First-principles data

According to r²SCAN+rVV10, WMo2Se2S4 (10-17) in P3m1 (remark: may be polar) has an E_surf of 1.18 J m-2.

According to r²SCAN+rVV10, ordered Cs2TeSe1.5S0.5 (1-10) in P1 has an E_surf of 0.28 J m-2.

According to r2SCAN, the (102) surface of BaSr2BiF4 in P4mm has an E_surf of 0.47 J m-2.

According to r²SCAN+rVV10, MgAl2SiP4 (103) in I-42m has an E_surf of 1.17 J m-2.